Eu$_{2}$GaI in P2$_{1}$/m, No. 11
functional: r2SCAN+rVV10
nearest-neighbour Ga–Ga distance: 2.67 Å
nearest-neighbour bond length d(Eu–Ga): 3.10 Å
nearest-neighbour bond length d(Eu–I): 3.34 Å